compound	space group	method	remark	ΔH_f [eV/atom]
ZrWTi2Si4	Pmmm	PBEsol	-	-0.4
Pb2ZnWO6	#225	LAK	doubtful: it includes the strain energy of another functional's geometry	-1.9
LaZnGe	#194	rev-vdW-DF2	-	-0.7
W2AlC	#194	optB86b-vdW	doubtful: it includes the strain energy of another functional's geometry	0.0
Hf3Zr3PtNi	#146	RPA@r2SCAN	-	-0.3
Cd6SSe4Te	P3m1	LDA	doubtful: it includes the strain energy of another functional's geometry	-0.4
Ge4Sn2SeTe5	#156	MACE-MPA-0 (machine-learned potential)	-	-0.2
HgCd3STe3	#160	r²SCAN	-	-0.5